Computed values

Compound, Space group, Case, Method, Remark, Result
TiWHf2C4, No. 160, "neutral Ti-on-W antisite (Ti_W), 32-atom cell", r2SCAN+SOC, -, DOS within ~0.4 eV of EF 0.217 states/eV per atom
Ru6Nb2B, No. 225, "W atom occupying a Nb lattice site (W_Nb), 1 in 8", r2SCAN+SOC, "doubtful: the average over energy may be far from the value at the Fermi level itself, and can even change the other way", DOS within ~0.4 eV of EF 0.636 states/eV per atom
ZnAuLaCa, No. 216, -, WC, -, DOS within ~0.4 eV of EF 0.681 states/eV per atom
VCl2I, No. 38, "neutral interstitial I (I_i), 32-atom cell", HSE06+D3(BJ), -, DOS within ~0.4 eV of EF 0.003 states/eV per atom; total spin moment per cell 15 μB; largest atomic spin magnetic moment 1.885 μB
GaFeMnV, No. 216, "Mg atom occupying a Mn lattice site (Mg_Mn), 1 in 8", r2SCAN, doubtful, DOS within ~0.4 eV of EF 0.638 states/eV per atom; DOS spin polarization near EF -26.59 %; total spin moment per cell 31.03 μB; largest atomic spin magnetic moment 3.538 μB
NiCo2FeB4, No. 6, "Ga atom occupying a B lattice site (Ga_B) (site 3 of 4), 1 in 16", PBEsol, -, DOS within ~0.4 eV of EF 0.409 states/eV per atom
Ti2Se3, P-31c, "neutral Ti vacancy (site 1 of 3), 40-atom cell", OFR2, -, DOS within ~0.4 eV of EF 0.593 states/eV per atom
Al2Ti5C3 MAX phase, -, "Sb atom occupying a Ti lattice site (Sb_Ti) (site 3 of 3), 1 in 20", SOGGA, -, DOS within ~0.4 eV of EF 0.368 states/eV per atom
Ni5GeAs, P4/mmm, "neutral Ge vacancy, 28-atom cell", HSE06, "doubtful: the average over energy may be far from the value at the Fermi level itself, and can even change the other way", DOS within ~0.4 eV of EF 0.223 states/eV per atom
Cu2ScO4, No. 88, -, LDA, -, DOS within ~0.4 eV of EF 0.482 states/eV per atom; DOS spin polarization near EF 7.59 %; largest atomic spin magnetic moment 0.097 μB
NbWRuCo5, Pmm2, "neutral Co vacancy (site 2 of 5), 32-atom cell", PBEsol, -, DOS within ~0.4 eV of EF 0.993 states/eV per atom
Ga4Mn, No. 166, "Ta atom occupying a Mn lattice site (Ta_Mn), 1 in 6", PBEsol, -, DOS within ~0.4 eV of EF 0.338 states/eV per atom; DOS spin polarization near EF 6.34 %; total spin moment per cell 0.638 μB; largest atomic spin magnetic moment 0.831 μB
Ta2GaC MAX phase, P63/mmc, "Hg substituting for Ga, 1 in 8", HSE06, -, DOS within ~0.4 eV of EF 0.298 states/eV per atom
HfMoSn2Se8, -, sheet, MS1, -, DOS within ~0.4 eV of EF 0.450 states/eV per atom
Ga3Y10Sb3, No. 189, "neutral H at an interstitial site (H_i), 32-atom cell", mBEEF, -, DOS within ~0.4 eV of EF 0.606 states/eV per atom
TiTe, No. 129, "neutral N at an interstitial site (N_i), 32-atom cell", HSEsol, -, DOS within ~0.4 eV of EF 0.449 states/eV per atom
SrNbIr2Al, I-4m2, -, SG4, -, DOS within ~0.4 eV of EF 0.797 states/eV per atom
Sn2InPt9, No. 123, "Ir atom occupying a Pt lattice site (Ir_Pt) (site 3 of 4), 1 in 36", vdW-DF2, -, DOS within ~0.4 eV of EF 0.474 states/eV per atom
D022 Al3Ta, -, "Sb atom occupying an Al lattice site (Sb_Al) (site 1 of 2), 1 in 27", rev-vdW-DF2, -, DOS within ~0.4 eV of EF 0.274 states/eV per atom
Al4CoRu3, No. 123, -, rVV10, -, DOS within ~0.4 eV of EF 0.702 states/eV per atom
LaYPd5Ga2, P4/mmm, "Pb substituting for Ga, 1 in 8", HSE12, -, DOS within ~0.4 eV of EF 0.353 states/eV per atom
Y2FePt3Si4, C222, "La substituting for Y, 1 in 6", optB88-vdW, -, DOS within ~0.4 eV of EF 0.450 states/eV per atom
ZrI2Cl, Amm2, "neutral I-on-Cl antisite, 32-atom cell", rVV10, -, DOS within ~0.4 eV of EF 0.596 states/eV per atom
Al2RhZr6, No. 189, "neutral Al vacancy (V_Al), 27-atom cell", HISS, -, DOS within ~0.4 eV of EF 0.761 states/eV per atom
Sn2PdAg3Zr2, No. 224, -, rVV10, -, DOS within ~0.4 eV of EF 0.529 states/eV per atom
Rh2PtCdO6, No. 65, "S atom occupying an O lattice site (S_O) (2-fold site), 1 in 24", WC, -, DOS within ~0.4 eV of EF 0.605 states/eV per atom
ordered PtSSe0.8Te0.2, No. 156, "neutral S vacancy (V_S) (site 5 of 5), 45-atom cell", TM, -, DOS within ~0.4 eV of EF 0.268 states/eV per atom
Ge9C, No. 8, "neutral Ge vacancy (V_Ge) (site 4 of 5), 30-atom cell", HSE06, -, DOS within ~0.4 eV of EF 0.163 states/eV per atom
Sn3Zr5, No. 193, "Cd atom occupying a Sn lattice site (Cd_Sn), 1 in 12", HISS, -, DOS within ~0.4 eV of EF 0.418 states/eV per atom
Pt2S3, No. 12, "P atom occupying a S lattice site (P_S) (site 3 of 3), 1 in 18", r2SCAN, -, DOS within ~0.4 eV of EF 0.213 states/eV per atom
MoZr2B6, No. 191, "neutral B vacancy (V_B), 27-atom cell", r2SCAN, -, DOS within ~0.4 eV of EF 0.278 states/eV per atom
MoV2TiN4, No. 156, -, HSE06, -, DOS within ~0.4 eV of EF 0.253 states/eV per atom